First-principles data

## LaCuNb2O7Cl (P4/mmm)
r2SCAN shifted to the HSE06 gap results
long-wavelength index of refraction: 2.18
electronic dielectric constant: 4.75
RI at 589 nm: 2.32
optical birefringence (λ → ∞): 0.017
birefringence (λ = 589 nm): 0.050
E$_{onset}$ (direct absorption, α = 1/μm): 2.59 eV

## bismuth gallium zirconium oxide BiGaZrO$_{5}$ (#15)
r2SCAN shifted to the HSE06 gap results
long-wavelength index of refraction: 2.19
electronic dielectric constant: 4.78
RI at 589 nm: 2.27
optical birefringence (λ → ∞): 0.088
birefringence (λ = 589 nm): 0.088
Abbe number (ν$_{d}$): 20

## RbAlBr4 (Pnma)
r2SCAN+rVV10 shifted to the HSE06 gap results
long-wavelength index of refraction: 1.71
electronic dielectric constant: 2.91
RI at 589 nm: 1.73
optical birefringence (λ → ∞): 0.009
birefringence (λ = 589 nm): 0.009
Abbe number (ν$_{d}$): 38

## hafnium platinum aluminum antimonide Hf$_{2}$Pt$_{2}$AlSb (#122)
r2SCAN shifted to the HSE06 gap results
long-wavelength index of refraction: 3.83
electronic dielectric constant: 14.7
RI at 589 nm: 4.94
optical birefringence (λ → ∞): 0.022
birefringence (λ = 589 nm): 0.011
E$_{onset}$ (direct absorption, α = 1/μm): 1.68 eV

## tetragonal Ba2UF8 (I4/mmm, #139)
r2SCAN+U shifted to the HSE06 gap results
long-wavelength index of refraction: 1.48
electronic dielectric constant: 2.18
RI at 589 nm: 1.48
optical birefringence (λ → ∞): 0.007
birefringence (λ = 589 nm): 0.007
Abbe number (ν$_{d}$): 78

## PrGaTeO$_{6}$ (#163)
r2SCAN shifted to the HSE06 gap results
long-wavelength index of refraction: 1.86
electronic dielectric constant: 3.46
RI at 589 nm: 1.89
optical birefringence (λ → ∞): 0.011
birefringence (λ = 589 nm): 0.011
Abbe number (ν$_{d}$): 48

## rubidium neptunium sulfide Rb$_{2}$NpS$_{4}$ (#139)
r2SCAN+rVV10 shifted to the HSE06 gap results
long-wavelength index of refraction: 2.73
electronic dielectric constant: 7.44
RI at 589 nm: 2.08
optical birefringence (λ → ∞): 0.291
birefringence (λ = 589 nm): 0.873
E$_{onset}$ (direct absorption, α = 1/μm): 1.24 eV

## manganese palladium oxide Mn$_{2}$Pd$_{3}$O$_{8}$ (#12)
r2SCAN+U shifted to the HSE06 gap results
long-wavelength index of refraction: 2.83
electronic dielectric constant: 8.00
RI at 589 nm: 3.52
optical birefringence (λ → ∞): 0.138
birefringence (λ = 589 nm): 0.525
E$_{onset}$ (direct absorption, α = 1/μm): 2.16 eV

## AlPO4·2H2O (P21/c)
r2SCAN shifted to the HSE06 gap results
long-wavelength index of refraction: 1.55
electronic dielectric constant: 2.40
RI at 589 nm: 1.56
optical birefringence (λ → ∞): 0.032
birefringence (λ = 589 nm): 0.032
Abbe number (ν$_{d}$): 96
experimental value: refractive index 1.558 (metavariscite, single crystal, at 589 nm, middle principal value); AlPO4(H2O)2 (variscite, Pbca): size of the birefringence 0.03 (at 589 nm)

## C$_{5}$H$_{8}$N$_{2}$O$_{2}$ (#62)
r2SCAN+rVV10 shifted to the HSE06 gap results
long-wavelength index of refraction: 1.72
electronic dielectric constant: 2.95
RI at 589 nm: 1.76
optical birefringence (λ → ∞): 0.375
birefringence (λ = 589 nm): 0.411
Abbe number (ν$_{d}$): 21

## strontium cerium hafnium oxide Sr$_{2}$CeHfO$_{6}$ (#14)
r2SCAN shifted to the HSE06 gap results
long-wavelength index of refraction: 1.98
electronic dielectric constant: 3.93
RI at 589 nm: 2.03
optical birefringence (λ → ∞): 0.013
birefringence (λ = 589 nm): 0.014
Abbe number (ν$_{d}$): 31

## C$_{26}$H$_{38}$Ge$_{2}$N$_{4}$ (#2)
r2SCAN+rVV10 shifted to the HSE06 gap results
long-wavelength index of refraction: 1.80
electronic dielectric constant: 3.23
RI at 589 nm: 1.88
optical birefringence (λ → ∞): 0.343
birefringence (λ = 589 nm): 0.451
Abbe number (ν$_{d}$): 11

## strontium palladium fluoride SrPdF$_{6}$ (#166)
r2SCAN shifted to the HSE06 gap results
long-wavelength index of refraction: 1.73
electronic dielectric constant: 3.01
RI at 589 nm: 1.77
optical birefringence (λ → ∞): 0.098
birefringence (λ = 589 nm): 0.106
Abbe number (ν$_{d}$): 30

## K2PdSe2 (Immm)
r2SCAN+rVV10 shifted to the HSE06 gap results
long-wavelength index of refraction: 2.42
electronic dielectric constant: 5.88
RI at 589 nm: 2.76
optical birefringence (λ → ∞): 0.792
birefringence (λ = 589 nm): 1.232
E$_{onset}$ (direct absorption, α = 1/μm): 2.43 eV

## NaLiSb2S4 (C2)
r2SCAN shifted to the HSE06 gap results
long-wavelength index of refraction: 2.84
electronic dielectric constant: 8.06
RI at 589 nm: 3.32
optical birefringence (λ → ∞): 0.394
birefringence (λ = 589 nm): 0.462
E$_{onset}$ (direct absorption, α = 1/μm): 1.63 eV

## LiRa$_{4}$Sb$_{3}$O$_{12}$ (#229)
r2SCAN shifted to the HSE06 gap results
long-wavelength index of refraction: 1.99
electronic dielectric constant: 3.97
RI at 589 nm: 2.04
Abbe number (ν$_{d}$): 28
E$_{onset}$ (direct absorption, α = 1/μm): 3.51 eV
theoretical onset energy in excess of the band gap E$_{g}$: 0.26 eV